Computed values

K2PdTe [Cmcm, No. 63]; r2SCAN+rVV10; ΔEf -0.80 eV per atom
Zn5(CN2)4(OH)F [Imm2]; r2SCAN+rVV10; ΔEf -0.47 eV per atom
CoRu2B [Pnma, No. 62]; r2SCAN meta-GGA; ΔEf -0.05 eV per atom
NH4In4IBr4 [Cm]; r2SCAN+rVV10; ΔEf -0.61 eV per atom
CsGaSnTe4 [P4/nbm, No. 125]; r2SCAN+rVV10; ΔEf -0.57 eV per atom
Pt2HfO6 [C2/m, No. 12]; HSE06 hybrid DFT; ΔEf -1.46 eV per atom
Ca2CuZn2AsP2 [P63mc]; r2SCAN meta-GGA; ΔEf -0.89 eV per atom
MgIn4ON4 [Cmc21, No. 36]; r2SCAN+rVV10; ΔEf -0.63 eV per atom